When Hf4TiCu [P4/mmm, No. 123] is calculated with DFT (r2SCAN), the energy of formation is 0.0 eV/atom.
We ran DFT (r2SCAN) on FeCu3 [R-3m] and found that its site moments (Fe) is 2.92 μB.
We ran DFT (r2SCAN) on Tl2AgCuF8 [P-1, No. 2] and found that its calculated band gap with spin-orbit coupling is 0.00 eV.
When Rh6CuGa5 [Cmmm, No. 65] is calculated with DFT (r2SCAN), the elastic constant (C11) is 342 GPa, the elastic constant (C12) is 137 GPa, the elastic constant (C13) is 166 GPa, the elastic constant (C22) is 340 GPa, the elastic constant (C23) is 162 GPa and the elastic constant (C33) is 312 GPa.
When K2AgSbBr6 [P2_1/c, No. 14] is calculated with r2SCAN+rVV10, the electrons per atom (filled shells, K 3p) is 6.0, the band centre from the valence band top (filled shells, K 3p) is -13.17 eV, the electrons per atom (filled shells, Ag 4d) is 9.9, the band centre from the valence band top (filled shells, Ag 4d) is -2.84 eV, the electrons per atom (filled shells, Sb 5s) is 2.0 and the band centre from the valence band top (filled shells, Sb 5s) is -8.21 eV.
When CoMn3O8 [R-3m, No. 166] is calculated with r2SCAN+U+rVV10, the mean Bader charge (Co) is 1.68 e, the mean Bader charge (Mn) is 2.00 e and the mean Bader charge (O) is -0.96 e.
We ran DFT (r2SCAN) on YAu4Ge2 [Cmmm, No. 65] and found that its colour CIELAB (L*) is 79, its colour CIELAB (a*) is 2, its colour CIELAB (b*) is 1 and its colour CIELAB (C*) is 3.
We ran DFT (r2SCAN) on Ca3Cu4Al2 [C2/m] and found that its resistivity times mean free path along worst axis is 33.6 ×10⁻¹⁶ Ω m².
When Ta2W [Cmcm, No. 63] is calculated with DFT (r2SCAN), the colour CIELAB (L*) is 77, the colour CIELAB (a*) is 1, the colour CIELAB (b*) is 3 and the colour CIELAB (C*) is 3.
When C17H10F4N2 [P-1, No. 2] is calculated with hybrid DFT (HSE06), the calculated least direct gap is 2.89 eV and the calculated band gap with spin-orbit coupling is 2.89 eV.
We ran DFT (r2SCAN) on RbLiHg2F8 [P-1] and found that its quadrupole coupling size (Li) is 0.141 MHz and its highest NQR line (Li) is 0.080 MHz.
When Sr3La3Au4 [Amm2, No. 38] is calculated with DFT (r2SCAN), the states at Fermi level with spin-orbit coupling is 0.79 per eV per atom.
When V2Cr4Si5 [Ibam, No. 72] is calculated with DFT (r2SCAN), the volume is 12 Å³/atom.
When LiCa2Fe2N3 [C2/c, No. 15] is calculated with DFT (r2SCAN), the energy above hull is 0.0 meV/atom, the cohesive energy is 4.44 eV/atom and the density is 3.67 g/cm³.
We ran DFT (r2SCAN) on Ti2Fe4GaAl [P4/mmm, No. 123] and found that its resistivity times mean free path along worst axis is 37.1 ×10⁻¹⁶ Ω m² and its spin polarisation of current is 21 %.
We ran DFT (r2SCAN) on Ti6CoGe2 [P-62m, No. 189] and found that its mean Bader basin volume (Ti) is 12.2 Å³, its mean Bader basin volume (Co) is 20.7 Å³ and its mean Bader basin volume (Ge) is 23.5 Å³.